Task: estimate the HSE06 result for N on O's site next to Zr on La's site in hexagonal La2O3 in P-3m1 (charge +3, spin 1/2, on the O site with 4 La at a mean 2.39 Å, about C1 symmetry, nucleus: La with 7 O at 2.32 to 2.75 Å and 1 N at 3.26 Å, 3.26 Å from the atom with the most spin) (remark: the isotropic part lacks core polarization).
Answer: smallest-magnitude principal value of the HFC tensor A(¹³⁹La) 7.02 MHz, lanthanum-139 principal hyperfine constant A2 (second largest in magnitude) 7.72 MHz and ¹³⁹La A-tensor principal component (largest in magnitude) 23.6 MHz